Simulation summary

Q: What does transition-state theory on optB88-vdW//r²SCAN+rVV10 (no better than guessing on published processes) give for the initial uptake of tetrakis(dimethylamido)hafnium after the inhibitor pyrrole (100 Pa; a full layer wherever it stays) on clean W(110) surface versus an a-HfO₂ surface with 6.7 OH groups per nm² (precursor supplied at 10 Pa) (remark: r2SCAN+rVV10 missed its lab check on sticking probabilities; first steps on ideal surfaces, not a film's selectivity; one patch of a glass that a learned potential made; this approach missed its lab check on selectivity; uptake on HfO2 is rough; uptake on W(110) is rough)?
A: The log10 of the uptake rate ratio of W(110) to HfO₂ at 150 °C is -13.2.